DFT results

Crystal & Symmetry & Case & Method & Remark & Result \\
\hline
bixbyite In2O3 & - & Ge-N pair (Ge_In–N_O), charge +3, spin 1/2, on the In site with 6 O at a mean 2.19 Å, about C1 symmetry, nucleus: In with 5 O at 2.12 to 2.15 Å, 2.88 Å from the atom with the most spin & HSE06 & - & NQCC of ¹¹⁵In 239 MHz; EFG asymmetry parameter η 0.37; spin-up minus spin-down electron count in the atom's Voronoi cell 0.002 electrons; s-orbital spin population in the atom's PAW sphere -0.001 electrons; d-orbital spin population in the atom's PAW sphere 0.001 electrons \\
InGaZnO4 & P2/m & interstitial O, Ga and Zn ordered in rows, charge +1, spin 1/2, about Cs symmetry, nucleus: In with 6 O at 2.16 to 2.24 Å, 4.64 Å from the atom with the most spin & PBEsol on HSE06 geometries & the state is in doubt & NQCC of ¹¹⁵In 182 MHz; spin-up minus spin-down electron count in the atom's Voronoi cell -0.001 electrons \\